compound; space group; functional; result
CmHPo; P6̄m2; r2SCAN meta-GGA; "Bader basin volume averaged over Cm sites 20.5 Å³; average Bader volume of H 8.6 Å³; average Bader volume of Po 36.7 Å³"
Ge₂ON₂; Cc; r2SCAN meta-GGA; "average Bader volume of Ge 8.5 Å³; average Bader volume of O 16.6 Å³; average Bader volume of N 16.3 Å³"
Mn₂PaSe₆ (manganese protactinium selenide); C2/m; r2SCAN+rVV10; "average Bader volume of Mn 11.0 Å³; average Bader volume of Pa 19.5 Å³; average Bader volume of Se 29.7 Å³"
intermetallic Ni₁₅Cu₄Zn; P4/mmm; r2SCAN meta-GGA; "average Bader volume of Ni 10.9 Å³; average Bader volume of Cu 10.5 Å³; average Bader volume of Zn 10.4 Å³"
hR24-tungsten triboride; -; r2SCAN meta-GGA; "average Bader volume of W 11.8 Å³; average Bader volume of B 8.2 Å³"
intermetallic TiNi₆Zn; P4/mmm; r2SCAN meta-GGA; "average Bader volume of Ti 8.8 Å³; average Bader volume of Ni 11.7 Å³; average Bader volume of Zn 10.5 Å³"
C₂₀H₆F₁₂O₁₂S₄; P1̄; r2SCAN+rVV10; "average Bader volume of C 8.5 Å³; average Bader volume of H 5.7 Å³; average Bader volume of O 16.5 Å³; average Bader volume of S 5.4 Å³; average Bader volume of F 14.7 Å³"
ScIr₂B₂ (scandium iridium boride); I4/mmm; r2SCAN meta-GGA; "average Bader volume of Sc 9.7 Å³; average Bader volume of Ir 17.5 Å³; average Bader volume of B 8.4 Å³"
intermetallic Mg₅AgGa₂; Pbam; r2SCAN meta-GGA; "average Bader volume of Mg 7.4 Å³; average Bader volume of Ag 38.3 Å³; average Bader volume of Ga 39.5 Å³"
intermetallic Ta₂NbW; P4/mmm; r2SCAN meta-GGA; "average Bader volume of Ta 16.6 Å³; average Bader volume of Nb 17.0 Å³; average Bader volume of W 19.4 Å³"
intermetallic Ca₂MgPd₃Sn₄; P4̄m2; r2SCAN meta-GGA; "average Bader volume of Ca 15.4 Å³; average Bader volume of Mg 6.9 Å³; average Bader volume of Pd 25.9 Å³; average Bader volume of Sn 28.5 Å³"
CoRhPd₂As₂ (cobalt rhodium palladium arsenide); P4̄m2; r2SCAN meta-GGA; "average Bader volume of Co 10.6 Å³; average Bader volume of Rh 14.5 Å³; average Bader volume of Pd 16.7 Å³; average Bader volume of As 14.7 Å³"
La2Rh3InAs4; P-4m2; r2SCAN meta-GGA; "average Bader volume of La 21.6 Å³; average Bader volume of Rh 19.4 Å³; average Bader volume of In 18.8 Å³; average Bader volume of As 19.6 Å³"
intermetallic HfIr₂Pt; P4/mmm; r2SCAN meta-GGA; "average Bader volume of Hf 10.9 Å³; average Bader volume of Ir 17.0 Å³; average Bader volume of Pt 17.0 Å³"
intermetallic Mg₁₇Al₁₁Sn; Cm; r2SCAN meta-GGA; "average Bader volume of Mg 8.5 Å³; average Bader volume of Al 35.7 Å³; average Bader volume of Sn 43.8 Å³"
K₃Pr₂HoS₆ (potassium praseodymium holmium sulfide); C2/m; r2SCAN+rVV10; "average Bader volume of K 21.0 Å³; average Bader volume of Pr 19.9 Å³; average Bader volume of Ho 15.6 Å³; average Bader volume of S 34.3 Å³"
NbPd₂Te₃ (niobium palladium telluride); P2₁/m; r2SCAN+rVV10; "average Bader volume of Pd 18.6 Å³; average Bader volume of Nb 14.6 Å³; average Bader volume of Te 31.9 Å³"
intermetallic Mg₂Ag₂Ga; Cmc2₁; r2SCAN meta-GGA; "average Bader volume of Mg 6.7 Å³; average Bader volume of Ag 26.9 Å³; average Bader volume of Ga 23.9 Å³"
Tl₂PbSnF₆ (thallium lead tin fluoride); P1; r2SCAN meta-GGA; "average Bader volume of Tl 31.2 Å³; average Bader volume of Pb 24.9 Å³; average Bader volume of Sn 23.5 Å³; average Bader volume of F 15.1 Å³"
CaPd4Ge2; P42/mnm; r2SCAN meta-GGA; "average Bader volume of Ca 13.4 Å³; average Bader volume of Pd 18.5 Å³; average Bader volume of Ge 16.4 Å³"
Nb₄AuSiC₂; P6̄m2; r2SCAN meta-GGA; "average Bader volume of Nb 12.9 Å³; average Bader volume of Au 23.3 Å³; average Bader volume of Si 18.5 Å³; average Bader volume of C 11.4 Å³"
KReBr6; C2/c; r2SCAN+rVV10; "average Bader volume of K 20.2 Å³; average Bader volume of Re 14.3 Å³; average Bader volume of Br 34.7 Å³"
TlSO₃F; Pnma; r2SCAN meta-GGA; "average Bader volume of Tl 29.0 Å³; average Bader volume of S 3.8 Å³; average Bader volume of O 16.6 Å³; average Bader volume of F 14.7 Å³"
Ca₂SiO₃Cl₂; I4/m; r2SCAN meta-GGA; "average Bader volume of Ca 12.6 Å³; average Bader volume of Si 2.8 Å³; average Bader volume of O 15.5 Å³; average Bader volume of Cl 29.7 Å³"
Ba₂MgRh₄Sb₃ (barium magnesium rhodium antimonide); P4̄m2; r2SCAN meta-GGA; "average Bader volume of Ba 24.9 Å³; average Bader volume of Mg 7.0 Å³; average Bader volume of Rh 24.2 Å³; average Bader volume of Sb 24.7 Å³"
CaC2; I4/mmm; r2SCAN meta-GGA; "average Bader volume of Ca 13.0 Å³; average Bader volume of C 17.4 Å³"
K₂LiBiCl₆ (potassium lithium bismuth chloride); P2₁/c; r2SCAN+rVV10; "average Bader volume of K 21.0 Å³; average Bader volume of Li 3.8 Å³; average Bader volume of Bi 19.9 Å³; average Bader volume of Cl 33.1 Å³"
Ca₃Pd₇Ge₄ (calcium palladium germanide); C2/m; r2SCAN meta-GGA; "average Bader volume of Ca 12.8 Å³; average Bader volume of Pd 20.2 Å³; average Bader volume of Ge 17.8 Å³"
Pt2B; Pnnm; r2SCAN meta-GGA; "average Bader volume of Pt 16.8 Å³; average Bader volume of B 5.8 Å³"
C38H34Br2P2Pd; P-1; r2SCAN+rVV10; "average Bader volume of Pd 22.6 Å³; average Bader volume of C 11.3 Å³; average Bader volume of P 10.4 Å³; average Bader volume of H 6.6 Å³; average Bader volume of Br 37.4 Å³"
MgNb4VO12; P1; r2SCAN+U; "average Bader volume of Mg 4.8 Å³; average Bader volume of Nb 9.3 Å³; average Bader volume of V 9.4 Å³; average Bader volume of O 13.8 Å³"
TlAgBe₂Cl₆ (thallium silver beryllium chloride); C2/c; r2SCAN meta-GGA; "average Bader volume of Tl 30.5 Å³; average Bader volume of Ag 20.1 Å³; average Bader volume of Be 1.9 Å³; average Bader volume of Cl 29.6 Å³"